First-principles data

When La3Si2C2 (space group I4/mmm) is calculated with HSE06 hybrid DFT, the calculated bandgap is 0.00 eV. When the (100) surface of MnFeSn4 (space group I422) (12.9 Å film) is calculated with PBEsol+DMFT, the calculated bandgap is 0.00 eV.